Relaxed structures from a DFT study of interstitial H in amorphous In-Ga-Sn oxide (In:Ga:Sn = 4:1:1)

They can include metastable forms and reference structures, such as a clean host or a free molecule. Learned potentials proposed many of the starting structures, and made any amorphous part.

A periodic cell (Ga10HIn40O95Sn10, charge +1), relaxed in r2SCAN:
156
Lattice="12.6708 0 0 0 12.6708 0 0 0 12.6708" pbc="T T T"
O 7.939 5.997 0.147
In 1.775 10.498 0.147
O 2.909 1.573 0.165
In 12.582 4.198 0.214
O 7.733 1.32 0.308
Ga 3.455 3.341 0.319
In 9.881 6.985 0.32
In 0.603 7.513 0.274
O 5.247 6.244 0.408
In 9.543 2.493 0.546
O 7.531 10.712 0.639
Sn 6.461 4.53 0.733
O 4.948 12.465 0.744
Ga 1.249 1.307 1.043
In 5.335 10.386 1.003
O 5.057 3.104 1.226
O 1.983 3.964 1.21
O 1.244 12.158 1.279
O 2.713 7.098 1.355
O 10.301 0.832 1.532
O 11.143 3.49 1.536
O 8.143 3.709 1.534
O 6.531 8.207 1.543
O 0.111 5.893 1.58
O 0.501 9.258 1.606
O 3.345 9.97 1.592
In 8.471 12.445 1.551
O 9.965 8.069 2.053
In 11.257 10.036 2.185
In 5.33 1.104 2.268
Sn 2.026 5.544 2.506
In 5.159 6.899 2.489
In 7.877 9.495 2.551
O 9.407 10.909 2.649
O 0.785 1.618 2.823
O 6.408 5.131 2.859
In 2.272 8.743 2.907
O 6.092 10.62 2.922
O 7.197 0.559 2.984
In 11.532 4.766 3.095
Ga 8.131 4.522 3.176
O 3.914 5.243 3.172
In 11.249 1.125 3.332
O 3.762 0.065 3.446
In 1.561 12.218 3.398
O 12.073 11.795 3.548
O 9.573 5.514 3.632
O 0.872 4.597 3.86
O 4.343 8.269 3.853
Ga 4.928 3.958 4.045
O 1.837 7.006 3.977
O 5.597 2.235 4.086
O 11.803 6.596 4.125
Sn 10.041 7.542 4.108
O 8.092 8.2 4.141
O 11.089 9.258 4.141
In 4.547 10.681 4.199
O 2.261 10.373 4.339
Ga 7.651 1.539 4.435
O 11.558 2.955 4.456
O 8.278 3.288 4.495
O 9.521 0.845 4.595
In 1.157 2.763 4.757
O 3.283 3.13 4.995
In 10.977 10.971 5.242
O 1.645 0.713 5.257
In 3.931 1.091 5.32
Sn 0.57 6.223 5.42
In 9.987 3.744 5.685
O 5.456 4.686 5.701
In 4.662 7.718 5.826
O 5.937 9.494 5.846
O 4.548 11.826 5.961
O 9.719 7.525 6.108
In 7.821 8.519 6.179
O 11.537 0.144 6.295
O 7.523 1.136 6.255
In 1.555 9.934 6.342
O 1.546 4.71 6.39
O 11.586 5.102 6.47
O 9.247 11.222 6.519
Sn 9.514 0.598 6.617
O 0.988 7.753 6.606
O 12.223 10.109 6.627
In 3.616 4.437 6.734
Ga 0.578 0.438 6.824
O 8.631 4.869 6.848
O 6.484 6.987 6.821
O 3.415 9.177 6.838
Ga 6.848 5.146 6.871
O 4.408 1.696 7.308
O 10.181 2.387 7.258
O 3.789 6.512 7.31
O 1.04 2.159 7.387
Sn 4.964 10.439 7.383
O 1.547 11.786 7.644
In 10.101 6.178 7.652
In 6.267 0.862 7.878
In 0.193 4.07 7.943
O 8.525 8.994 8.06
O 6.63 11.476 8.107
In 2.183 7.524 8.324
In 11.896 9.278 8.437
Sn 8.669 10.955 8.52
O 6.103 4.918 8.564
O 9.032 0.299 8.655
In 2.834 1.906 8.709
O 3.49 3.974 8.766
O 11.382 7.375 8.788
O 5.464 8.956 8.769
In 5.323 6.856 8.923
O 1.338 9.376 8.882
O 1.053 5.826 8.963
O 3.964 11.223 8.967
O 11.193 4.303 9.193
In 10.253 2.354 9.305
O 6.939 2.071 9.389
O 10.52 10.508 9.372
O 9.13 6.206 9.603
Sn 2.01 11.212 9.607
O 1.204 3.221 9.896
In 8.214 8.066 9.872
O 1.901 0.564 10.012
O 11.671 0.993 10.009
In 5.424 3.497 9.959
O 3.442 6.753 10.092
O 4.243 1.81 10.339
Sn 2.32 4.934 10.258
O 7.79 10.21 10.283
In 5.566 10.382 10.311
In 11.721 6.109 10.382
O 6.555 7.054 10.614
Ga 0.566 1.665 10.663
In 11.213 11.777 10.906
O 5.932 12.328 10.904
In 7.699 0.899 10.974
In 8.593 4.808 11.016
O 0.502 11.104 11.03
O 9.253 2.735 11.071
O 3.225 11.266 11.41
O 6.726 3.967 11.514
O 3.771 4.326 11.485
O 9.251 12.154 11.505
O 0.852 5.581 11.594
Sn 4.162 0.352 11.667
O 1.97 8.615 11.823
O 11.517 7.756 11.858
O 10.569 5.181 11.988
O 8.557 8.405 11.986
O 5.279 9.047 11.983
Ga 8.724 10.354 11.953
In 3.723 7.556 12.089
H 11.048 9.358 12.196
O 0.2 2.107 12.41
Ga 6.769 7.533 12.452
O 10.675 10.217 12.55

A periodic cell (Ga10HIn40O95Sn10, charge +1), relaxed in HSE06:
156
Lattice="12.6708 0 0 0 12.6708 0 0 0 12.6708" pbc="T T T"
O 7.924 6.014 0.147
In 1.776 10.501 0.15
O 2.938 1.565 0.189
In 0.002 4.189 0.243
O 7.777 1.327 0.258
Ga 3.476 3.335 0.323
In 9.873 6.998 0.3
In 0.595 7.525 0.296
O 5.246 6.255 0.423
In 9.548 2.531 0.521
O 7.516 10.727 0.626
Sn 6.465 4.545 0.729
O 4.969 12.482 0.755
Ga 1.275 1.277 1.039
In 5.325 10.402 1.005
O 5.08 3.111 1.216
O 2.023 3.982 1.229
O 1.251 12.14 1.3
O 2.737 7.104 1.376
O 11.146 3.574 1.47
O 8.142 3.723 1.511
O 6.528 8.224 1.547
In 8.479 12.469 1.51
O 10.279 0.9 1.561
O 0.156 5.9 1.586
O 0.496 9.261 1.621
O 3.343 9.978 1.595
O 10.021 8.037 2.046
In 11.24 9.992 2.187
In 5.327 1.103 2.292
Sn 2.047 5.56 2.522
In 5.178 6.896 2.499
In 7.849 9.538 2.559
O 9.408 10.907 2.561
O 0.791 1.607 2.81
O 6.422 5.139 2.851
In 2.287 8.743 2.903
O 6.064 10.632 2.927
O 7.218 0.587 2.959
In 11.533 4.778 3.082
Ga 8.139 4.515 3.163
O 3.924 5.245 3.199
In 11.241 1.102 3.347
In 1.553 12.209 3.413
O 3.753 0.065 3.467
O 9.575 5.521 3.598
O 12.073 11.802 3.585
O 0.874 4.604 3.854
O 4.351 8.246 3.865
O 1.822 7.017 3.97
O 5.57 2.227 4.086
Ga 4.909 3.945 4.076
O 11.791 6.589 4.143
Sn 10.031 7.537 4.099
O 8.11 8.242 4.128
O 11.028 9.275 4.147
In 4.534 10.686 4.211
O 2.259 10.366 4.342
Ga 7.701 1.514 4.432
O 11.554 2.953 4.425
O 8.319 3.265 4.463
O 9.546 0.823 4.629
In 1.163 2.752 4.687
O 3.266 3.123 5.023
O 1.63 0.73 5.257
In 3.922 1.086 5.335
In 11.004 10.964 5.279
Sn 0.569 6.229 5.415
In 9.996 3.72 5.693
O 5.444 4.644 5.736
In 4.659 7.733 5.841
O 5.935 9.49 5.861
O 4.536 11.812 5.965
O 9.684 7.484 6.09
In 7.808 8.491 6.168
O 7.54 1.122 6.25
In 1.56 9.926 6.348
O 11.542 0.122 6.358
O 1.546 4.745 6.393
O 11.58 5.084 6.471
O 9.262 11.22 6.525
Sn 9.523 0.582 6.647
O 1.006 7.738 6.605
O 12.232 10.05 6.626
In 3.596 4.462 6.744
Ga 0.589 0.454 6.84
O 8.622 4.847 6.829
O 6.471 6.97 6.791
O 3.415 9.186 6.834
Ga 6.841 5.138 6.891
O 4.406 1.642 7.323
O 10.161 2.375 7.278
O 3.792 6.529 7.326
O 1.046 2.162 7.421
Sn 4.96 10.436 7.389
In 10.092 6.161 7.642
O 1.531 11.764 7.639
In 6.282 0.853 7.861
In 0.215 4.085 7.936
O 8.495 8.99 8.045
O 6.617 11.472 8.102
In 2.179 7.521 8.329
In 11.905 9.253 8.446
Sn 8.662 10.936 8.506
O 6.087 4.928 8.582
O 9.007 0.266 8.657
In 2.846 1.912 8.717
O 3.49 3.969 8.762
O 11.356 7.361 8.801
O 5.46 8.949 8.764
In 5.308 6.855 8.944
O 1.336 9.365 8.899
O 1.072 5.828 8.972
O 3.951 11.179 8.984
O 11.222 4.319 9.182
In 10.289 2.4 9.317
O 10.525 10.5 9.338
O 6.91 2.041 9.395
O 9.038 6.196 9.529
Sn 2.003 11.218 9.603
O 1.21 3.231 9.906
In 8.195 8.065 9.859
O 1.879 0.568 9.969
O 11.653 1.013 10.046
In 5.428 3.483 9.966
O 3.437 6.751 10.114
Sn 2.325 4.93 10.262
O 7.796 10.203 10.27
In 5.576 10.368 10.306
O 4.235 1.808 10.363
In 11.736 6.108 10.392
O 6.53 7.101 10.624
Ga 0.571 1.67 10.655
In 7.714 0.872 10.946
In 11.205 11.763 10.869
O 5.931 12.307 10.914
O 9.25 2.772 11.046
In 8.576 4.839 10.999
O 0.498 11.116 11.014
O 3.191 11.311 11.419
O 6.717 4.009 11.504
O 3.761 4.313 11.482
O 9.258 12.138 11.489
O 0.849 5.566 11.59
Sn 4.183 0.349 11.68
O 10.511 5.239 11.931
O 11.536 7.753 11.864
O 1.97 8.613 11.864
O 8.553 8.405 11.97
O 5.251 9.074 11.991
Ga 8.721 10.349 11.952
In 3.723 7.566 12.104
H 11.045 9.351 12.172
O 0.252 2.109 12.413
Ga 6.768 7.542 12.463
O 10.671 10.205 12.519

A periodic cell (Ga10HIn40O95Sn10, charge +1), relaxed in r2SCAN:
156
Lattice="12.6708 0 0 0 12.6708 0 0 0 12.6708" pbc="T T T"
O 7.946 6.081 0.125
O 10.547 10.496 0.086
O 2.901 1.605 0.161
In 12.623 4.216 0.202
In 0.546 7.55 0.191
In 1.791 10.505 0.184
Ga 3.459 3.368 0.26
O 5.268 6.331 0.35
In 9.898 7.051 0.254
O 7.587 1.32 0.459
In 9.554 2.585 0.551
Sn 6.498 4.675 0.688
O 7.524 10.738 0.702
O 4.906 12.519 0.812
In 5.347 10.435 1.004
Ga 1.259 1.313 1.058
O 5.101 3.234 1.1
O 2.014 4.003 1.179
O 1.205 12.165 1.276
O 2.866 7.133 1.424
O 10.309 0.932 1.533
O 11.178 3.529 1.528
O 8.11 3.728 1.532
O 0.163 5.949 1.547
In 8.637 12.396 1.532
O 6.429 8.333 1.553
O 0.516 9.248 1.575
O 3.394 10.043 1.735
In 5.853 1.364 1.849
O 9.898 8.102 2.023
In 11.236 10.096 2.099
Sn 2.055 5.566 2.484
In 5.056 6.96 2.455
In 7.983 9.409 2.485
O 0.778 1.634 2.827
O 6.438 5.27 2.776
O 9.388 10.913 2.81
In 2.189 8.73 2.914
O 7.248 0.342 3.053
In 11.534 4.789 3.084
O 6.142 10.696 3.058
Ga 8.113 4.59 3.17
O 3.936 5.237 3.194
H 6.546 11.613 3.188
In 11.258 1.159 3.36
In 1.497 12.208 3.42
O 12.029 11.823 3.536
O 3.616 12.605 3.502
O 9.58 5.56 3.584
O 5.736 2.267 3.813
O 0.888 4.593 3.804
O 4.318 8.357 3.869
Ga 4.937 3.912 4.015
O 1.859 6.977 3.988
O 11.816 6.581 4.143
Sn 10.07 7.564 4.092
O 8.113 8.209 4.143
O 11.185 9.241 4.06
In 4.331 10.659 4.14
Ga 7.626 1.563 4.41
O 2.088 10.308 4.375
O 11.565 2.992 4.456
O 8.277 3.324 4.463
O 9.512 0.935 4.588
In 1.188 2.779 4.72
O 3.362 3.061 4.933
In 10.965 10.905 5.233
O 1.583 0.753 5.291
In 3.874 1.002 5.284
Sn 0.591 6.161 5.419
In 9.986 3.716 5.695
O 5.502 4.581 5.692
In 4.657 7.735 5.823
O 5.947 9.471 5.884
O 4.536 11.77 5.938
O 9.739 7.584 6.088
O 7.502 1.152 6.231
In 7.824 8.54 6.183
O 11.516 0.1 6.27
O 1.546 4.563 6.329
In 1.474 9.87 6.388
O 11.6 5.086 6.494
O 9.225 11.217 6.513
Sn 9.507 0.592 6.589
O 1.017 7.689 6.585
In 3.643 4.384 6.709
O 12.133 10.026 6.691
O 8.66 4.896 6.83
O 6.494 6.969 6.793
Ga 0.539 0.416 6.851
Ga 6.866 5.134 6.851
O 3.387 9.165 6.852
O 4.377 1.648 7.276
O 10.199 2.367 7.272
O 3.799 6.469 7.264
Sn 4.949 10.43 7.38
O 1.003 2.078 7.529
In 10.119 6.235 7.605
O 1.49 11.744 7.67
In 6.259 0.867 7.862
In 0.171 3.998 7.949
O 8.553 9.01 8.075
O 6.614 11.485 8.14
In 2.19 7.494 8.304
Sn 8.678 10.978 8.545
O 9.037 0.321 8.62
O 6.137 4.921 8.557
In 11.865 9.305 8.575
In 2.843 1.871 8.738
O 3.515 3.942 8.743
O 11.465 7.34 8.741
O 5.46 8.962 8.769
O 1.081 5.754 8.89
In 5.35 6.861 8.892
O 1.329 9.338 8.898
O 3.949 11.223 8.978
In 10.241 2.23 9.341
O 11.208 4.186 9.257
O 6.915 2.063 9.395
O 10.492 10.541 9.485
O 9.19 6.241 9.599
Sn 1.999 11.18 9.627
O 1.249 3.184 9.942
In 8.242 8.101 9.892
In 5.426 3.516 9.953
O 3.445 6.757 10.045
O 1.941 0.528 10.086
O 11.67 0.918 10.11
Sn 2.327 4.917 10.22
In 11.688 6.039 10.345
O 7.802 10.25 10.31
In 5.586 10.408 10.294
O 4.253 1.824 10.375
O 6.571 7.092 10.593
Ga 0.573 1.635 10.69
In 7.614 0.952 11.048
In 8.615 4.815 10.971
O 5.901 12.334 10.979
O 9.199 2.687 11.107
O 0.518 11.05 11.06
In 11.204 11.732 11.118
O 6.758 4.009 11.489
O 3.797 4.38 11.451
O 0.863 5.582 11.549
O 3.244 11.228 11.451
O 9.153 12.279 11.542
Sn 4.107 0.345 11.688
O 11.507 7.679 11.74
O 2.009 8.616 11.864
O 10.527 5.143 12.001
In 3.742 7.546 12.043
O 8.53 8.468 12.011
O 5.28 9.085 11.972
Ga 8.758 10.412 11.997
O 0.207 2.118 12.432
Ga 6.751 7.629 12.437

A periodic cell (Ga10HIn40O95Sn10, charge +1), relaxed in HSE06:
156
Lattice="12.6708 0 0 0 12.6708 0 0 0 12.6708" pbc="T T T"
O 7.921 6.127 0.103
O 10.556 10.502 0.065
O 2.937 1.59 0.203
Ga 3.495 3.353 0.247
In 0.101 4.197 0.246
In 9.868 7.067 0.233
In 0.529 7.56 0.21
In 1.796 10.507 0.201
O 5.266 6.37 0.339
O 7.623 1.334 0.407
In 9.575 2.651 0.508
Sn 6.51 4.724 0.671
O 7.533 10.759 0.687
O 4.958 12.544 0.833
In 5.367 10.454 1.005
Ga 1.295 1.276 1.074
O 5.145 3.258 1.05
O 2.088 4.022 1.203
O 1.201 12.14 1.306
O 11.204 3.631 1.441
O 10.287 1.018 1.544
O 8.114 3.748 1.494
O 2.942 7.14 1.488
O 6.426 8.381 1.546
In 8.66 12.426 1.49
O 0.252 5.961 1.553
O 0.518 9.249 1.592
In 5.944 1.423 1.798
O 3.425 10.072 1.798
O 9.916 8.115 2.002
In 11.211 10.063 2.084
Sn 2.112 5.575 2.518
In 5.077 6.977 2.459
In 7.976 9.449 2.489
O 6.504 5.377 2.691
O 9.395 10.935 2.743
O 0.768 1.623 2.825
In 2.195 8.717 2.92
O 7.292 0.375 3.023
Ga 8.123 4.616 3.131
In 11.546 4.806 3.062
O 6.141 10.739 3.065
O 3.977 5.213 3.248
H 6.548 11.65 3.182
In 11.233 1.157 3.367
In 1.44 12.188 3.448
O 9.598 5.597 3.492
O 11.999 11.843 3.577
O 3.523 12.61 3.565
O 5.818 2.327 3.731
O 0.899 4.592 3.786
O 4.329 8.35 3.886
O 1.867 6.971 4.009
Ga 4.88 3.836 4.086
O 11.815 6.578 4.149
Sn 10.066 7.564 4.074
O 8.137 8.251 4.133
O 11.136 9.259 4.058
In 4.286 10.67 4.068
Ga 7.635 1.597 4.393
O 11.558 3.008 4.418
O 8.319 3.353 4.424
O 2.048 10.282 4.38
O 9.524 0.973 4.621
In 1.179 2.774 4.672
O 3.351 2.987 4.981
O 1.505 0.769 5.324
In 10.98 10.896 5.271
In 3.729 0.901 5.397
Sn 0.586 6.155 5.418
In 9.991 3.686 5.699
O 5.484 4.495 5.75
In 4.654 7.74 5.833
O 5.958 9.434 5.921
O 4.475 11.679 5.919
O 9.714 7.529 6.063
O 7.496 1.165 6.217
In 7.814 8.49 6.176
O 11.491 0.072 6.344
O 1.541 4.553 6.305
In 1.479 9.853 6.396
O 11.601 5.067 6.491
O 9.223 11.224 6.503
Sn 9.489 0.587 6.6
O 1.015 7.663 6.594
In 3.614 4.402 6.727
O 12.143 9.978 6.693
O 8.655 4.862 6.821
O 6.482 6.926 6.763
Ga 0.507 0.421 6.909
Ga 6.86 5.101 6.873
O 3.371 9.132 6.884
O 4.342 1.527 7.329
O 10.177 2.354 7.287
O 3.804 6.467 7.268
Sn 4.941 10.399 7.382
O 0.986 2.068 7.597
In 10.113 6.21 7.592
O 1.472 11.724 7.677
In 6.271 0.85 7.848
In 0.187 4.008 7.946
O 8.545 9.009 8.052
O 6.594 11.475 8.119
In 2.198 7.496 8.301
Sn 8.676 10.965 8.52
O 9.004 0.3 8.613
O 6.128 4.922 8.583
In 11.867 9.262 8.572
O 3.52 3.919 8.741
In 2.842 1.87 8.784
O 11.443 7.305 8.764
O 5.47 8.947 8.765
O 1.123 5.738 8.868
In 5.342 6.854 8.899
O 1.318 9.32 8.923
O 3.932 11.158 8.996
In 10.268 2.252 9.347
O 11.237 4.185 9.252
O 6.873 2.034 9.399
O 10.504 10.532 9.445
O 9.1 6.243 9.513
Sn 1.992 11.173 9.633
In 8.218 8.11 9.866
O 1.27 3.183 9.976
In 5.423 3.501 9.966
O 1.918 0.516 10.07
O 3.439 6.763 10.054
O 11.658 0.931 10.151
Sn 2.331 4.917 10.216
O 7.809 10.258 10.282
In 5.598 10.402 10.279
O 4.236 1.831 10.436
In 11.67 6.019 10.372
O 6.548 7.14 10.59
Ga 0.577 1.633 10.698
In 8.572 4.852 10.925
In 7.633 0.93 11.016
O 5.902 12.32 10.977
O 9.187 2.708 11.07
O 0.525 11.043 11.063
In 11.207 11.706 11.084
O 3.785 4.384 11.444
O 6.746 4.06 11.471
O 0.847 5.562 11.531
O 3.222 11.263 11.481
O 9.166 12.27 11.52
Sn 4.138 0.336 11.721
O 11.516 7.662 11.759
O 10.418 5.201 11.938
O 2.026 8.604 11.94
In 3.76 7.553 12.046
O 8.529 8.486 11.976
O 5.264 9.122 11.973
Ga 8.761 10.417 11.983
Ga 6.746 7.664 12.434
O 0.27 2.111 12.451

A periodic cell (Ga10HIn40O95Sn10, charge +1), relaxed in r2SCAN:
156
Lattice="12.6708 0 0 0 12.6708 0 0 0 12.6708" pbc="T T T"
O 7.943 6.032 0.145
O 10.564 10.468 0.066
O 2.963 1.569 0.225
In 12.598 4.212 0.2
In 9.9 7.03 0.249
In 0.541 7.555 0.194
In 1.81 10.503 0.173
Ga 3.475 3.355 0.296
O 7.706 1.329 0.419
O 5.279 6.256 0.384
In 9.552 2.524 0.555
Sn 6.495 4.566 0.737
O 7.532 10.72 0.698
O 4.972 12.434 0.75
In 5.374 10.358 0.99
Ga 1.271 1.324 1.054
O 5.075 3.141 1.212
O 2.008 3.986 1.189
O 1.258 12.17 1.277
O 2.872 7.121 1.426
O 10.306 0.866 1.548
O 11.184 3.487 1.539
O 0.158 5.942 1.544
O 8.165 3.742 1.555
O 6.43 8.295 1.552
O 0.524 9.261 1.57
In 8.527 12.44 1.592
O 3.42 10.056 1.767
O 9.875 8.066 2.026
In 11.229 10.137 2.082
In 5.309 1.157 2.207
Sn 2.036 5.557 2.488
In 5.054 6.926 2.462
In 8.009 9.372 2.463
O 0.796 1.631 2.829
O 6.406 5.181 2.85
O 9.355 10.924 2.803
In 2.194 8.733 2.902
O 7.095 0.367 3.061
In 11.533 4.763 3.089
O 6.156 10.659 3.052
Ga 8.122 4.559 3.201
O 3.909 5.242 3.214
H 6.554 11.578 3.197
O 3.758 0.074 3.426
In 11.25 1.145 3.357
In 1.519 12.233 3.399
O 12.044 11.812 3.509
O 9.584 5.513 3.671
O 0.879 4.587 3.821
O 4.326 8.333 3.872
O 5.652 2.255 4.014
Ga 4.96 3.969 4.045
O 1.84 6.992 3.976
O 11.166 9.245 4.026
O 11.818 6.585 4.109
Sn 10.069 7.555 4.095
O 8.108 8.189 4.145
In 4.357 10.635 4.124
O 2.141 10.364 4.34
Ga 7.591 1.54 4.421
O 11.562 2.965 4.466
O 8.252 3.289 4.492
O 9.473 0.879 4.552
In 1.185 2.775 4.76
O 3.33 3.096 4.991
In 10.957 10.91 5.197
O 1.645 0.713 5.258
In 3.927 1.053 5.325
Sn 0.574 6.189 5.414
In 9.977 3.729 5.69
O 5.481 4.657 5.715
In 4.684 7.736 5.832
O 5.96 9.486 5.873
O 4.505 11.768 5.893
O 9.761 7.597 6.094
O 11.529 0.123 6.207
O 7.496 1.118 6.238
In 7.84 8.557 6.184
O 1.537 4.632 6.346
In 1.503 9.9 6.367
O 11.587 5.096 6.474
O 9.245 11.195 6.51
Sn 9.504 0.577 6.565
O 1.009 7.717 6.583
O 12.162 10.055 6.638
In 3.62 4.431 6.723
Ga 0.553 0.413 6.808
O 8.651 4.898 6.839
O 6.509 6.99 6.822
O 3.4 9.184 6.811
Ga 6.862 5.152 6.877
O 10.189 2.356 7.247
O 4.416 1.621 7.32
O 3.797 6.502 7.288
O 1.031 2.111 7.412
Sn 4.95 10.445 7.363
In 10.109 6.227 7.612
O 1.494 11.757 7.656
In 6.304 0.854 7.91
In 0.172 4.013 7.932
O 8.561 8.995 8.083
O 6.623 11.463 8.124
In 2.175 7.496 8.312
In 11.866 9.286 8.496
O 9.026 0.312 8.589
O 6.131 4.924 8.575
Sn 8.691 10.966 8.557
In 2.847 1.873 8.721
O 3.517 3.944 8.748
O 11.462 7.333 8.733
O 5.431 8.959 8.76
O 1.077 5.761 8.906
In 5.342 6.865 8.909
O 1.329 9.348 8.88
O 3.95 11.232 8.956
O 11.207 4.194 9.226
In 10.236 2.233 9.315
O 6.94 2.077 9.418
O 10.524 10.527 9.44
O 9.2 6.221 9.626
Sn 2.004 11.186 9.615
O 1.239 3.171 9.89
In 8.248 8.081 9.903
In 5.43 3.508 9.965
O 1.932 0.534 10.052
O 11.667 0.914 10.08
O 3.441 6.735 10.062
Sn 2.323 4.9 10.228
In 11.69 6.034 10.341
O 7.798 10.207 10.307
In 5.585 10.387 10.288
O 4.239 1.829 10.381
O 6.576 7.059 10.599
Ga 0.563 1.63 10.663
O 5.918 12.335 10.909
In 8.612 4.793 11.004
In 7.645 0.947 11.061
O 9.238 2.704 11.085
O 0.54 11.064 11.066
In 11.216 11.706 11.087
O 3.256 11.23 11.43
O 9.172 12.214 11.419
O 6.748 3.961 11.525
O 3.789 4.353 11.472
O 0.866 5.562 11.552
Sn 4.149 0.335 11.673
O 11.509 7.669 11.737
O 2.025 8.605 11.877
O 10.554 5.131 12.01
O 8.526 8.443 12.025
O 5.273 9.037 11.961
Ga 8.768 10.404 11.998
In 3.744 7.497 12.057
O 0.245 2.12 12.411
Ga 6.76 7.558 12.446

A periodic cell (Ga10HIn40O95Sn10, charge +1), relaxed in HSE06:
156
Lattice="12.6708 0 0 0 12.6708 0 0 0 12.6708" pbc="T T T"
O 7.923 6.051 0.145
O 10.573 10.475 0.055
In 0.015 4.21 0.223
In 9.88 7.042 0.239
In 0.518 7.576 0.206
In 1.803 10.512 0.174
O 2.989 1.56 0.253
Ga 3.495 3.346 0.295
O 7.751 1.333 0.369
O 5.275 6.27 0.386
In 9.556 2.557 0.532
Sn 6.495 4.584 0.736
O 7.532 10.729 0.685
O 4.992 12.446 0.768
In 5.386 10.369 0.99
Ga 1.294 1.3 1.055
O 5.094 3.143 1.205
O 2.049 4.013 1.196
O 1.263 12.156 1.299
O 11.192 3.562 1.477
O 8.161 3.753 1.532
O 0.209 5.96 1.538
O 2.923 7.131 1.462
O 6.428 8.314 1.549
O 10.28 0.927 1.578
O 0.522 9.271 1.581
In 8.521 12.465 1.57
O 3.444 10.075 1.808
O 9.878 8.073 2.014
In 11.206 10.128 2.078
In 5.292 1.163 2.234
Sn 2.06 5.575 2.498
In 5.062 6.93 2.467
In 8.007 9.39 2.46
O 9.348 10.942 2.743
O 0.799 1.624 2.823
O 6.42 5.206 2.825
In 2.201 8.735 2.896
O 7.104 0.397 3.045
In 11.531 4.768 3.078
O 6.154 10.681 3.055
Ga 8.125 4.564 3.18
O 3.918 5.241 3.244
H 6.555 11.588 3.199
O 3.736 0.089 3.442
In 11.231 1.131 3.375
In 1.496 12.231 3.416
O 12.033 11.821 3.538
O 9.586 5.534 3.608
O 0.878 4.591 3.799
O 4.337 8.323 3.891
O 5.646 2.257 4.018
O 1.822 7.001 3.967
O 11.114 9.262 4.024
Ga 4.931 3.951 4.087
O 11.806 6.578 4.117
Sn 10.06 7.553 4.083
O 8.125 8.222 4.14
In 4.331 10.642 4.083
O 2.124 10.362 4.338
Ga 7.606 1.545 4.423
O 11.555 2.969 4.44
O 8.278 3.291 4.466
O 9.482 0.885 4.585
In 1.191 2.776 4.71
O 3.32 3.077 5.02
In 10.987 10.899 5.236
O 1.625 0.73 5.262
In 3.897 1.026 5.352
Sn 0.569 6.191 5.404
In 9.979 3.702 5.7
O 5.469 4.616 5.754
In 4.689 7.752 5.849
O 5.973 9.469 5.904
O 4.486 11.73 5.871
O 9.737 7.552 6.077
O 7.503 1.115 6.238
In 7.835 8.522 6.183
O 11.531 0.104 6.254
O 1.532 4.639 6.321
In 1.513 9.89 6.368
O 11.584 5.079 6.471
O 9.263 11.195 6.513
Sn 9.503 0.563 6.583
O 1.027 7.697 6.577
O 12.177 9.999 6.64
In 3.597 4.452 6.733
Ga 0.558 0.424 6.827
O 8.646 4.875 6.833
O 6.502 6.968 6.809
O 3.397 9.182 6.819
Ga 6.858 5.138 6.901
O 4.404 1.546 7.338
O 10.171 2.341 7.262
O 3.804 6.512 7.297
O 1.031 2.11 7.445
Sn 4.946 10.439 7.361
In 10.107 6.207 7.604
O 1.48 11.734 7.648
In 6.313 0.843 7.898
In 0.194 4.026 7.924
O 8.551 8.992 8.071
O 6.61 11.459 8.117
In 2.179 7.495 8.31
In 11.879 9.255 8.503
Sn 8.695 10.95 8.545
O 9.011 0.286 8.586
O 6.123 4.929 8.6
In 2.855 1.875 8.735
O 3.525 3.93 8.741
O 11.452 7.307 8.743
O 5.428 8.951 8.754
O 1.121 5.75 8.886
In 5.332 6.862 8.924
O 1.33 9.334 8.898
O 3.939 11.19 8.968
O 11.238 4.197 9.217
In 10.264 2.261 9.323
O 6.907 2.045 9.427
O 10.536 10.513 9.41
O 9.145 6.217 9.579
Sn 2 11.188 9.609
O 1.256 3.174 9.897
In 8.237 8.081 9.889
O 1.905 0.531 10.008
In 5.43 3.492 9.977
O 11.654 0.931 10.118
O 3.438 6.735 10.084
Sn 2.328 4.897 10.226
O 7.805 10.203 10.288
In 5.6 10.375 10.274
O 4.232 1.816 10.407
In 11.67 6.023 10.358
O 6.56 7.103 10.602
Ga 0.569 1.635 10.659
O 5.92 12.308 10.927
In 7.663 0.918 11.035
In 8.588 4.816 10.992
O 9.234 2.731 11.059
O 0.541 11.063 11.053
In 11.215 11.687 11.057
O 3.223 11.27 11.443
O 9.182 12.194 11.391
O 6.735 4 11.519
O 3.778 4.336 11.463
O 0.847 5.545 11.527
Sn 4.174 0.327 11.693
O 11.511 7.662 11.747
O 2.029 8.602 11.936
O 10.489 5.178 11.975
O 8.525 8.448 12.006
O 5.251 9.066 11.965
Ga 8.772 10.403 11.994
In 3.752 7.51 12.069
O 0.298 2.125 12.415
Ga 6.758 7.568 12.45
